First-principles data

Formula; Space group; System; Theory; Remark; Result; measured
hexagonal lithium iodate; -; uniaxial strain ε = -1% along [0001]; DFT (PBEsol); without LO-TO splitting; maximum zone-center phonon frequency (no LO-TO splitting) 777 cm-1; unstrained LiIO3 (P63): highest zone-centre phonon = 848 cm⁻¹ (single crystal, E1 polar mode, Raman)
ZrCo2Sb; P63/mmc; -; r2SCAN+rVV10; -; E_form -0.34 eV/atom; -
Sc2CuInO5; #156; at 9 GPa; DFT (r2SCAN); -; average volume per atom 11.3 Å^3/atom; -
Sr3Al2Cd4; #12; constrained to the Sr3Al2Sn4 lattice; DFT-LDA; -; DOS within ~0.2 eV of EF 0.548 states/eV per atom; -
C20H20F6O4PS12; #2; at 0.5 GPa; rVV10; -; calculated bandgap energy 0.00 eV; -
TaAu2; Cmmm; -; revTPSS; -; DOS within ~0.2 eV of EF 1.020 states/eV per atom; -
Zr2Mo2CrC5; R3m; +1% uniaxial strain along [0001]; SevenNet-l3i5 (machine-learned potential); -; "strain energy per atom 0.934 meV/atom; σ (uniaxial, tension positive) 2.719 GPa"; -
Cu2InAlS2Se2; P1; at 3 GPa; DFT (r2SCAN); -; calculated bandgap energy 1.09 eV; -
lithium trisilicate; #57; uniaxial strain ε = +1.6% along [100]; rigid-ion Morse (force field); -; "strain energy per atom 0.733 meV/atom; σ (uniaxial, tension positive) 1.192 GPa"; -
HfSn2PtSe8; P3m1; -; DFT (r2SCAN); doubtful: it includes the strain energy of another functional's geometry; E_form -0.71 eV/atom; -
Sr2ScIn3O8; #166; -; DFT (PBEsol); -; ε(0) 11.9; -
BaCo2Ga2; #139; -; DFT (PBEsol); -; average volume per atom 19.1 Å^3/atom; -
Sr2CdBi2; #36; -; SevenNet-0 (machine-learned potential); -; bulk modulus K 28 GPa; -
LiNbTe2; #194; -; DFT (PBEsol); -; θD^el 275.3 K; -
Pb2HfO4; I4/mmm; at 12 GPa; DFT (PBEsol); -; average volume per atom 14.2 Å^3/atom; -
ordered VPtSe3.5Te0.5; #156; FM; DFT-LDA; -; "DOS within ~0.4 eV of EF 0.555 states/eV per atom; spin polarization P close to the Fermi level 49.44 %; largest on-site spin moment 1.217 Bohr magnetons"; -
C18H4I4N4S4; #2; at 4 GPa; r2SCAN+rVV10; -; directional harmonic mean hole mass ⟨1/mh*⟩⁻¹ 1.365 m0; -
Zr3VIn2C2; #156; -; SevenNet-l3i5 (machine-learned potential); without LO-TO splitting; maximum zone-center phonon frequency (no LO-TO splitting) 516 cm-1; -
elemental selenium; #166; -; HSE06+D3(BJ); -; calculated bandgap energy 0.00 eV; Se (P3121): band gap = 1.79 eV
FePt3; #139; -; hybrid DFT (HSE06); -; "DOS within ~0.2 eV of EF 0.575 states/eV per atom; spin polarization P close to the Fermi level -36.00 %; largest on-site spin moment 3.733 Bohr magnetons"; FePt3 (Pm-3m): ordered moment = 3.3 μB (for Fe)
LiTi2C; #166; -; DFT (r2SCAN); -; E_form -0.45 eV/atom; -
SbAuF6; #225; -; SevenNet-l3i5 (machine-learned potential); -; average volume per atom 22.3 Å^3/atom; -
TaRhCu2Ni2; Imm2; -; DFT (r2SCAN); -; θD^el 428.3 K; -
Ta2WZrSe8; #187; -; r2SCAN+D3(BJ); -; average volume per atom 22.6 Å^3/atom; -